Computed values

crystal  space group  system  theory  remark  result
MnCoGe  P63/mmc  (11-20) facet, 4.0 Å film  GGA-PBEsol  -  electronic density of states near the Fermi level (within about 0.2 eV) 0.886 states/eV per atom; spin polarization ratio near the Fermi energy -11.28 %; largest on-site spin moment 2.787 μB
MnCo  P-6m2  (11-20) facet, 8.5 Å film  DFT-LDA  doubtful  calculated Eg 0.00 eV